Simulation summary

LaCu2P2 (space group P-3m1) by r²SCAN → imaginary dielectric function ε2 (interband only) at 0.5 eV 19, imaginary dielectric function ε2 (interband only) at 0.75 eV 8.8, imaginary dielectric function ε2 (interband only) at 1 eV 11, imaginary dielectric function ε2 (interband only) at 1.25 eV 11, imaginary dielectric function ε2 (interband only) at 1.5 eV 9.8, imaginary dielectric function ε2 (interband only) at 2 eV 8.1
Rh2Ga (space group I4/mmm) by r²SCAN → imaginary dielectric function ε2 (interband only) at 0.5 eV 66, imaginary dielectric function ε2 (interband only) at 0.75 eV 46, imaginary dielectric function ε2 (interband only) at 1 eV 37, imaginary dielectric function ε2 (interband only) at 1.25 eV 29, imaginary dielectric function ε2 (interband only) at 1.5 eV 23, imaginary dielectric function ε2 (interband only) at 2 eV 26
Y₆As₅Se (space group C2/m, #12) by r²SCAN → imaginary dielectric function ε2 (interband only) at 3 eV 9.2, imaginary dielectric function ε2 (interband only) at 5 eV 9.1
Li₄Mg₂HgGa (space group P4̄m2, #115) by r²SCAN → imaginary dielectric function ε2 (interband only) at 0.5 eV 76, imaginary dielectric function ε2 (interband only) at 0.75 eV 46, imaginary dielectric function ε2 (interband only) at 1 eV 17, imaginary dielectric function ε2 (interband only) at 1.25 eV 9.0, imaginary dielectric function ε2 (interband only) at 1.5 eV 5.3, imaginary dielectric function ε2 (interband only) at 2 eV 2.4
ZrAs₂Se (space group P4mm, #99) by r2SCAN+rVV10 → imaginary dielectric function ε2 (interband only) at 0.5 eV 151, imaginary dielectric function ε2 (interband only) at 0.75 eV 27, imaginary dielectric function ε2 (interband only) at 1 eV 12, imaginary dielectric function ε2 (interband only) at 1.25 eV 8.5, imaginary dielectric function ε2 (interband only) at 1.5 eV 11, imaginary dielectric function ε2 (interband only) at 2 eV 12
K₆Hg₂O (space group Fm3̄m, #225) by r²SCAN → imaginary dielectric function ε2 (interband only) at 0.5 eV 40, imaginary dielectric function ε2 (interband only) at 0.75 eV 19, imaginary dielectric function ε2 (interband only) at 1 eV 8.0, imaginary dielectric function ε2 (interband only) at 1.25 eV 7.7, imaginary dielectric function ε2 (interband only) at 1.5 eV 5.0, imaginary dielectric function ε2 (interband only) at 2 eV 1.4
Na2SrSn4 (space group C2/c) by r²SCAN → imaginary dielectric function ε2 (interband only) at 3 eV 16, imaginary dielectric function ε2 (interband only) at 5 eV 5.3
Hf3RhAu2Al3 (space group P-62m) by r²SCAN → imaginary dielectric function ε2 (interband only) at 3 eV 17, imaginary dielectric function ε2 (interband only) at 5 eV 9.7
ScHf₂Zr (space group Imm2, #44) by r²SCAN → imaginary dielectric function ε2 (interband only) at 3 eV 18, imaginary dielectric function ε2 (interband only) at 5 eV 6.7
Y6Mg5Al (space group Cmmm) by r²SCAN → imaginary dielectric function ε2 (interband only) at 3 eV 11, imaginary dielectric function ε2 (interband only) at 5 eV 5.4
Sr2ZrRh4Sb3 (space group P-4m2) by r²SCAN → imaginary dielectric function ε2 (interband only) at 3 eV 11, imaginary dielectric function ε2 (interband only) at 5 eV 6.5
CaNi₄Ga (space group Cmmm, #65) by r²SCAN → imaginary dielectric function ε2 (interband only) at 0.5 eV 71, imaginary dielectric function ε2 (interband only) at 0.75 eV 53, imaginary dielectric function ε2 (interband only) at 1 eV 33, imaginary dielectric function ε2 (interband only) at 1.25 eV 29, imaginary dielectric function ε2 (interband only) at 1.5 eV 22, imaginary dielectric function ε2 (interband only) at 2 eV 19